[r2SCAN] Co1 Pt1 Si2 (Pmc2_1): unit-cell edge length a = 3.384 Å, lattice constant b = 5.915 Å, c-axis lattice parameter = 5.273 Å, mass density = 9.759 g cm⁻³, average nearest-neighbor distance = 2.288 Å, shortest nearest-neighbor distance = 2.255 Å
[PBE] MoO2Br2 (molybdenum dibromide dioxide), sheet: unit-cell edge length a = 3.983 Å, lattice constant b = 7.775 Å, z_max − z_min of the atomic positions = 4.832 Å
[r2SCAN] VCoSi (F-43m): E_f = -0.54 eV per atom
[LDA] ordered In0.75Ga0.25Se0.75S0.25 (P3m1), substitutional Si impurity at the Ga site (Si_Ga), 1 in 4 (remark: doubtful: the moment doesn't fit the electron count, so bands are partly filled on this k-mesh): net spin magnetisation per cell = 0.778 Bohr magnetons, largest atomic spin magnetic moment = 0.172 Bohr magnetons
[LDA] ordered MgGe0.5Si0.5N2 (Pc): hole eff. mass (directional harmonic avg.) = 1.514 m_e
[PBEsol] PtPdGe2 (Pmc21): unit-cell edge length a = 3.642 Å, lattice constant b = 6.141 Å, c-axis lattice parameter = 5.713 Å, mass density = 11.61 g cm⁻³, average nearest-neighbor distance = 2.484 Å, shortest nearest-neighbor distance = 2.473 Å
[rev-vdW-DF2] Bi2 Mn1 S2 Te2 (R3m), sheet, 2 layers: average nearest-neighbor distance = 2.817 Å, z_max − z_min of the atomic positions = 23.29 Å, mean interlayer distance = 13.06 Å
[r2SCAN] Ni1 Pd1 (R-3m), (10-11) surface, 4.6 Å film: DOS within ~0.2 eV of EF = 0.988 states/eV per atom, spin polarisation in the vicinity of the Fermi level = -61.60 %, largest atomic spin magnetic moment = 1.068 Bohr magnetons
[RPBE] Nb1 O5 Ta1 (Pmn2_1): calculated bandgap = 2.16 eV
[PW91] B3 aluminum arsenide, (110) surface, 6.1 Å film: electron affinity = 5.04 eV; vs measured: AlAs (zincblende, F-43m): electron affinity = 3.5 eV (298 K)
[PBE] ZnSiN2 (zinc silicon nitride) (P3m1) (remark: doubtful): mean high-frequency relative permittivity = 6.220
[r2SCAN] galena (lead sulphide), (110) surface, 8.5 Å film: electron affinity = 3.16 eV; vs measured: PbS (Fm-3m): electron affinity = 4.6 eV (300 K)
[LDA] NaAg2 (Fd-3m): DOS within ~0.4 eV of EF = 0.274 states/eV per atom
[PBEsol] Al4 N3 P1 (P3m1): elastic modulus C33 = 275.7 GPa, elastic modulus C44 = 63.31 GPa
[r2SCAN] ordered TiSn0.5Ge0.5O4 (Immm), (001) surface, 9.8 Å film: valence band maximum below the vacuum level = 7.44 eV
[PBE] C3 Ge1 Sn1 Zr3 (R3m) (remark: doubtful: the cell and its end members may not have kept one structure): mixing enthalpy with respect to P-43m Sn4GeC3 and P-43m Zr4GeC3 = 6.280 meV atom⁻¹
[PET-OMAD-S (machine-learned potential)] ordered Hf0.5Ti0.5N (P4/nmm): isotropic shear modulus μ (Hill approximation) = 148.9 GPa, E_Hill = 372.0 GPa, elastic modulus C11 = 468.0 GPa, elastic modulus C12 = 213.9 GPa, elastic modulus C13 = 92.20 GPa, elastic modulus C33 = 500.7 GPa
[PBE] C1 N2 Ti2 V1 (P-3m1), (10-10) surface, 7.8 Å film (remark: doubtful): average nearest-neighbor distance = 1.969 Å, extent of the slab's atomic coordinates along the surface normal = 6.636 Å, shortest nearest-neighbor distance = 1.824 Å
[PBE+D3(BJ)] AlBr3 (C2/m), sheet, 3 layers: electron affinity = 3.19 eV
[LDA] Nb1 S3 Te1 W1 (P3m1) (remark: doubtful): DOS within ~0.4 eV of EF = 0.487 states/eV per atom
[PBE] MgGeO3 (C2/m), (100) surface, 18.5 Å film: valence band maximum below the vacuum level = 7.89 eV
[PBE] ordered AlP0.5As0.5 (P3m1), (11-20) surface, 7.9 Å film: γ_surf = 0.69 J/m^2
[PBEsol] Au3 Pd5 (I4/mmm) (remark: doubtful): DOS within ~0.4 eV of EF = 0.877 states/eV per atom, mixing enthalpy (reference states: Au and Pd, both in space group Fm-3m) = -79.31 meV atom⁻¹
[PBE] rocksalt titanium mononitride (Fm-3m), (001) surface, 6.3 Å film: WF = 2.87 eV; vs measured: TiN (Fm-3m): work function = 4.5 eV